Calculated properties

According to HSE06 on r2SCAN geometries, an O atom (bonded to 1 In, 1 Ga and 1 Zn; 3.90 Å from the defect) at interstitial H (charge +1; as a hydroxyl; nearest metals Zn at 2.2 Å, Ga at 2.3 Å, In at 2.4 Å, In at 2.6 Å and Zn at 2.7 Å) in InGaZnO4 (amorphous) (remark: such values missed their lab check; a learned potential made the glass) has a quadrupole coupling C_Q of ¹⁷O of 3.76 MHz.